First-principles data

tetragonal Na2Sc2As2O in I4/mmm, under uniaxial strain of +1.2% in the [001] direction
functional: GGA-PBEsol
cell volume per atom: 19.8 Å³ per atom

V2InC in P63/mmc
functional: MS-PBEl
enthalpy of formation: -0.39 eV/atom

Ti2AlC MAX phase in P6_3/mmc, +3% equibiaxial strain in (10-10)
functional: HSE03
calculated electronic band gap: 0.00 eV
expt.: unstrained Ti2AlC (MAX phase, P63/mmc): band gap 0 eV (a metal, no gap)

triclinic C8H28F6N2O4V2 in P-1
functional: HSE06+D3(BJ)
highest spin moment of any atom: 1.049 Bohr magnetons

orthorhombic Cu2GaAlSe4 in Ama2
functional: Hartree-Fock
remark: doubtful: it includes the strain energy of another functional's geometry
energy relative to the ordered I-42m structure: 47.98 meV per atom

triclinic CuAs2O6 in P-1, under uniaxial strain of -2.4% in the [010] direction
functional: HSE06+D3
cell volume per atom: 14.0 Å³ per atom

cubic Fe2MnNi in Fm-3m, same cell size and shape as Fe2MnPt
functional: WC
N(E) within ~0.2 eV of E_F: 1.138 states/eV per atom
mean Fermi velocity ⟨v_F⟩: 2.301 10⁵ m/s
spin polarization near E_F: -59.31 %
highest spin moment of any atom: 2.986 Bohr magnetons

GaAlNSb in Pmn21
functional: DFT-LDA
remark: doubtful: it includes the strain energy of another functional's geometry
enthalpy of formation: -0.25 eV/atom